RPBE predicts that BaSr2O3 (space group P-3m1) (-1% uniaxial strain along [0001]) has a lowest zone-center optical phonon frequency (negative if imaginary) of 66.13 1/cm.